monoclinic Au₂Ag₂SiSe₄ [#5], temperature: 300 by Boltzmann equation in r2SCAN+rVV10 → mean relative phonon linewidth at 300 K (BTE, r2SCAN) 11.63 %